{"formula": "K2CdCl4", "sg": "Cmmm, orthorhombic", "xc": "r²SCAN+rVV10", "calculated density [g/cc]": 2.46, "formation energy ΔE_cp relative to the most competing phases [meV/atom]": 43, "atomization energy per atom [eV per atom]": 3.12}
{"formula": "Ca2PCl", "sg": "R-3m, rhombohedral", "xc": "DFT (r2SCAN)", "calculated density [g/cc]": 2.39, "formation energy ΔE_cp relative to the most competing phases [meV/atom]": 15, "atomization energy per atom [eV per atom]": 4.15}
{"formula": "Li5Fe4O8", "sg": "P1, triclinic", "xc": "DFT (r2SCAN)", "calculated density [g/cc]": 3.59, "atomization energy per atom [eV per atom]": 4.73}
{"formula": "christelite (Cu2Zn3(SO4)2(OH)6·4H2O)", "xc": "r²SCAN+rVV10", "calculated density [g/cc]": 3.28, "formation energy ΔE_cp relative to the most competing phases [meV/atom]": 2, "atomization energy per atom [eV per atom]": 3.91}
{"formula": "LaAuGe", "sg": "P63mc, hexagonal", "xc": "DFT-PBE", "calculated density [g/cc]": 9.38, "atomization energy per atom [eV per atom]": 4.56, "total DOS at the Fermi energy [per eV per atom]": 0.17}
{"formula": "cubic Rb2S", "xc": "DFT-PBE", "calculated density [g/cc]": 2.81, "formation energy ΔE_cp relative to the most competing phases [meV/atom]": -402, "atomization energy per atom [eV per atom]": 2.55, "lab value": "density 2.912 g/cm³ (C1), cohesive energy 189 kcal/mol (antifluorite)"}
{"formula": "Ba3MnFe2O9", "sg": "R3m, rhombohedral", "xc": "DFT (r2SCAN)", "calculated density [g/cc]": 6.12, "formation energy ΔE_cp relative to the most competing phases [meV/atom]": 12, "atomization energy per atom [eV per atom]": 5.32}
{"formula": "CaTi2O4", "sg": "Cmcm, orthorhombic", "xc": "DFT-PBE", "calculated density [g/cc]": 4.35, "formation energy ΔE_cp relative to the most competing phases [meV/atom]": 17, "atomization energy per atom [eV per atom]": 6.51, "total DOS at the Fermi energy [per eV per atom]": 0.41}
{"formula": "SiH2Cl2", "sg": "Cmc21, orthorhombic", "xc": "r²SCAN+D4", "calculated density [g/cc]": 1.50, "formation energy ΔE_cp relative to the most competing phases [meV/atom]": 5}
{"formula": "La3UGe8", "sg": "P-4m2, tetragonal", "xc": "DFT-PBE", "calculated density [g/cc]": 7.25, "formation energy ΔE_cp relative to the most competing phases [meV/atom]": 113, "atomization energy per atom [eV per atom]": 4.58, "total DOS at the Fermi energy [per eV per atom]": 0.78}
{"formula": "MgSn2O5", "sg": "Cm, monoclinic", "xc": "r²SCAN+rVV10", "calculated density [g/cc]": 5.53, "formation energy ΔE_cp relative to the most competing phases [meV/atom]": 173, "atomization energy per atom [eV per atom]": 4.92}
{"formula": "C3O3N3Cl3", "sg": "C2, monoclinic", "xc": "r²SCAN+D4", "calculated density [g/cc]": 1.97, "formation energy ΔE_cp relative to the most competing phases [meV/atom]": 314}